Mg2YAg in Imm2
functional: SevenNet-0 (machine-learned potential)
C44: 19.80 GPa
Poisson's ratio (Voigt–Reuss–Hill average): 0.382
longitudinal sound speed in the polycrystalline material: 3.790 km/s
aggregate shear-wave velocity VS: 1.654 km/s
elastic Debye temperature θD: 196.2 K

Cs2WOCl5 in I4mm, No. 107
functional: PET-MAD-S 1.6 (machine-learned potential)
C44: 8.11 GPa
maximum zone-centre vibrational frequency of the computational cell: 983.6 cm-1
Poisson's ratio (Voigt–Reuss–Hill average): 0.254
longitudinal sound speed in the polycrystalline material: 2.218 km/s
aggregate shear-wave velocity VS: 1.274 km/s
elastic Debye temperature θD: 135.8 K

sodium scandium bismuth oxide NaScBi2O6 in R3, No. 146
functional: SevenNet-0 (machine-learned potential)
C44: 39.32 GPa
Poisson's ratio (Voigt–Reuss–Hill average): 0.306

HfZrCN in P3m1, No. 156
functional: PET-OMat-S (machine-learned potential)
C44: 164.5 GPa
Poisson's ratio (Voigt–Reuss–Hill average): 0.226

MgHgSi2P4 in I-4, No. 82
functional: DFT (PBEsol)
C44: 50.07 GPa
Poisson's ratio (Voigt–Reuss–Hill average): 0.300
longitudinal sound speed in the polycrystalline material: 5.674 km/s
aggregate shear-wave velocity VS: 3.030 km/s
elastic Debye temperature θD: 366.6 K

Ti2MoSb in P4/mmm
functional: PET-OMat-S (machine-learned potential)
C44: 43.38 GPa
Poisson's ratio (Voigt–Reuss–Hill average): 0.340
longitudinal sound speed in the polycrystalline material: 5.262 km/s
aggregate shear-wave velocity VS: 2.591 km/s
elastic Debye temperature θD: 334.1 K

Mo-Pt-Ag compound MoPt2Ag in P4/mmm, No. 123
functional: EAM (force field)
C44: 49.03 GPa
Poisson's ratio (Voigt–Reuss–Hill average): 0.381
longitudinal sound speed in the polycrystalline material: 3.655 km/s
aggregate shear-wave velocity VS: 1.605 km/s
elastic Debye temperature θD: 215.5 K

Mg-Ir-Rh-In compound Mg3Ir2RhIn3 in P-62m, No. 189
functional: SevenNet-0 (machine-learned potential)
C44: 22.76 GPa
Poisson's ratio (Voigt–Reuss–Hill average): 0.373
longitudinal sound speed in the polycrystalline material: 3.782 km/s
aggregate shear-wave velocity VS: 1.702 km/s
elastic Debye temperature θD: 217.3 K

Co-Ni-Sn compound CoNiSn4 in R-3m, No. 166
functional: PET-OMat-S (machine-learned potential)
C44: 38.85 GPa
Poisson's ratio (Voigt–Reuss–Hill average): 0.331
longitudinal sound speed in the polycrystalline material: 3.942 km/s
aggregate shear-wave velocity VS: 1.981 km/s
elastic Debye temperature θD: 243.1 K

Pt-Ag compound Pt2Ag7 in P-62m, No. 189
functional: PET-OMAD-S (machine-learned potential)
C44: 16.83 GPa
maximum zone-centre vibrational frequency of the computational cell: 179.7 cm-1
Poisson's ratio (Voigt–Reuss–Hill average): 0.391
longitudinal sound speed in the polycrystalline material: 3.749 km/s
aggregate shear-wave velocity VS: 1.588 km/s
elastic Debye temperature θD: 210.7 K

ordered MgSe0.5Te0.5 in P3m1, No. 156
functional: DFT (r2SCAN)
C44: 13.52 GPa
Poisson's ratio (Voigt–Reuss–Hill average): 0.340
longitudinal sound speed in the polycrystalline material: 4.211 km/s
aggregate shear-wave velocity VS: 2.071 km/s
elastic Debye temperature θD: 223.4 K

MgBePb2P4 in I-4
functional: DFT (PBEsol)
C44: 39.85 GPa
maximum zone-centre vibrational frequency of the computational cell: 558.5 cm-1
Poisson's ratio (Voigt–Reuss–Hill average): 0.289
longitudinal sound speed in the polycrystalline material: 4.441 km/s
aggregate shear-wave velocity VS: 2.420 km/s
elastic Debye temperature θD: 281.8 K

Ag-Cu compound AgCu7 in I4/mmm, No. 139
functional: EAM (force field)
C44: 71.64 GPa
Poisson's ratio (Voigt–Reuss–Hill average): 0.353
longitudinal sound speed in the polycrystalline material: 4.728 km/s
aggregate shear-wave velocity VS: 2.253 km/s
elastic Debye temperature θD: 324.7 K

MgHg4STe4 in I-4m2, No. 119
functional: PET-OMAD-S (machine-learned potential)
C44: 15.09 GPa
Poisson's ratio (Voigt–Reuss–Hill average): 0.380
longitudinal sound speed in the polycrystalline material: 2.835 km/s
aggregate shear-wave velocity VS: 1.247 km/s
elastic Debye temperature θD: 131.5 K

CdIn4Sb4S in R3m, No. 160
functional: SevenNet-0 (machine-learned potential)
C44: 10.83 GPa
Poisson's ratio (Voigt–Reuss–Hill average): 0.357
longitudinal sound speed in the polycrystalline material: 3.154 km/s
aggregate shear-wave velocity VS: 1.489 km/s
elastic Debye temperature θD: 153.1 K

Li2MgCoF6 in R3
functional: MACE-MPA-0 (machine-learned potential)
C44: 37.22 GPa
Poisson's ratio (Voigt–Reuss–Hill average): 0.254
longitudinal sound speed in the polycrystalline material: 5.943 km/s
aggregate shear-wave velocity VS: 3.414 km/s
elastic Debye temperature θD: 511.4 K

Ir-Au-Sn compound IrAuSn4 in P4/mmm, No. 123
functional: PET-OMat-S (machine-learned potential)
C44: 12.57 GPa
Poisson's ratio (Voigt–Reuss–Hill average): 0.405
longitudinal sound speed in the polycrystalline material: 3.142 km/s
aggregate shear-wave velocity VS: 1.257 km/s
elastic Debye temperature θD: 147.3 K

La-Y-Ag compound La5YAg4 in P4/mmm, No. 123
functional: SevenNet-0 (machine-learned potential)
C44: 5.91 GPa
Poisson's ratio (Voigt–Reuss–Hill average): 0.426
longitudinal sound speed in the polycrystalline material: 2.808 km/s
aggregate shear-wave velocity VS: 1.010 km/s
elastic Debye temperature θD: 110.3 K

lanthanum yttrium oxide LaYO2 in R-3m, No. 166
functional: DFT (PBEsol)
C44: 39.18 GPa
Poisson's ratio (Voigt–Reuss–Hill average): 0.314
longitudinal sound speed in the polycrystalline material: 5.483 km/s
aggregate shear-wave velocity VS: 2.858 km/s
elastic Debye temperature θD: 348.8 K

Hf4CuZn in P4/mcc
functional: PET-OMat-S (machine-learned potential)
C44: 36.21 GPa
Poisson's ratio (Voigt–Reuss–Hill average): 0.380
longitudinal sound speed in the polycrystalline material: 3.414 km/s
aggregate shear-wave velocity VS: 1.503 km/s
elastic Debye temperature θD: 189.3 K

lanthanum uranium arsenide LaUAs2 in P4/mmm, No. 123
functional: SevenNet-0 (machine-learned potential)
C44: 16.77 GPa
Poisson's ratio (Voigt–Reuss–Hill average): 0.303

Sc-Pd-Al compound Sc5Pd4Al in P4/mmm, No. 123
functional: MACE-MPA-0 (machine-learned potential)
C44: 44.28 GPa
Poisson's ratio (Voigt–Reuss–Hill average): 0.327
longitudinal sound speed in the polycrystalline material: 4.735 km/s
aggregate shear-wave velocity VS: 2.400 km/s
elastic Debye temperature θD: 303.3 K

lanthanum manganese tin germanide LaMn6Sn4Ge2 in P6/mmm, No. 191
functional: MACE-MPA-0 (machine-learned potential)
C44: 57.47 GPa
Poisson's ratio (Voigt–Reuss–Hill average): 0.200
longitudinal sound speed in the polycrystalline material: 4.469 km/s
aggregate shear-wave velocity VS: 2.736 km/s
elastic Debye temperature θD: 345.9 K

HgZnSeTe in P3m1
functional: Stillinger-Weber (force field)
C44: 18.54 GPa
Poisson's ratio (Voigt–Reuss–Hill average): 0.339
longitudinal sound speed in the polycrystalline material: 3.349 km/s
aggregate shear-wave velocity VS: 1.653 km/s
elastic Debye temperature θD: 181.9 K